First-principles data

Hg3Zn4Te7 (I-4m2) by PET-OMAD-S (machine-learned potential) → formation enthalpy -0.28 eV per atom
tetragonal Ta2H (#141) by DFT-r2SCAN → formation enthalpy -0.12 eV per atom [experiment: Ta2H (phase not stated): formation enthalpy -32.6 kJ/mol (single crystal, 298 K)]
hexagonal ZnO (#176) by SCAN (remark: doubtful: it includes the strain energy of another functional's geometry) → formation enthalpy -1.55 eV per atom [experiment: ZnO (P63mc): formation enthalpy -350.46 kJ/mol (single crystal, 298.15 K, calorimetry)]
SrTiP2O8 (C2/m) by r²SCAN+D3(BJ)-ATM → formation enthalpy -2.98 eV per atom